Simulation summary

With WC, we obtain for an Al atom occupying a Zn lattice site in N1 Sc2 Ti1 Zn1 (No. 10) (1/6 substitution) (remark: doubtful: it includes the strain energy of another functional's geometry) a substitutional energy of -0.6 eV.

With DFT (r2SCAN), we obtain for the (100) surface of CdHg2S3 (Imm2) (8.3 Å film) an ionization energy of 6.0 eV.

Calculations on a Ba atom occupying a Rb lattice site (9-fold site) in Br4 Rb1 (No. 1) (1/6 substitution) with DFT-PBEsol yield a substitutional energy of -2.1 eV.

With DFT (r2SCAN), we obtain for the Ir1 Mg1 P1 (100) surface (No. 62) (d_slab = 9.5 Å) a surface formation energy of 1.3 J m⁻².

With DFT (r2SCAN), we obtain for Al3 Co2 Pt1 Zr3 (No. 189) a density of states N(E) averaged over approximately E_F ± 0.4 eV of 0.551 states/eV per atom.

With rev-vdW-DF2, we obtain for a neutral missing W atom (next to 3 Se and 3 Te) in ordered TaWSe2.5Te1.5 (No. 1) (24-site supercell) a density of states N(E) averaged over approximately E_F ± 0.4 eV of 0.444 states/eV per atom.

With DFT (LDA), we obtain for Al3 Co3 Si4 (No. 229) a density of states N(E) averaged over approximately E_F ± 0.4 eV of 0.290 states/eV per atom.

With rVV10, we obtain for a slab model of the (100) surface of RuB2 (ruthenium diboride) (film thickness ~10 Å) a computed band gap of 0.0 eV.

Calculations on a neutral Cd-on-Te antisite (next to 4 Cd and 2 Sn) in CdSn4Te5 (I4/mmm) (50-atom cell, from the pure elements) with WC (remark: doubtful: it includes the strain energy of another functional's geometry) yield a defect formation enthalpy ΔH_f of 1.8 eV.

Calculations on the (11-20) surface plane of Fe2Si (diiron silicide) (No. 164) (d_slab = 3.9 Å) with PBEsol+DMFT yield a maximum long-time d-shell magnetic moment in the paramagnetic phase of 1.584 μB, a largest unscreened (instantaneous) d-shell local moment of 2.215 μB and an effective mass enhancement of 3.603.

With rev-vdW-DF2, we obtain for a P atom occupying a Ge lattice site (site 4 of 8) in ordered Sn0.1875Si0.3125Ge0.5 (No. 160) (4.17% P doping) a density of states N(E) averaged over approximately E_F ± 0.4 eV of 0.151 states/eV per atom.

Calculations on a Br atom occupying a P lattice site (6-fold site) in α-tungsten diphosphide (1/24 substitution) with DFT (r2SCAN) yield a unit-cell edge length a of 8.530 angstrom, a b-axis length of 3.227 angstrom, a lattice parameter c of 7.461 angstrom, an average nearest-neighbor distance at the 6-coordinate dopant site of 2.667 angstrom and a ΔV/V (per-atom volumes) of 1.752 %.